SrZnIn [C2/m] by DFT-PBEsol -> ⟨d⟩ from the Sr site to its 16 NNs 3.584 Å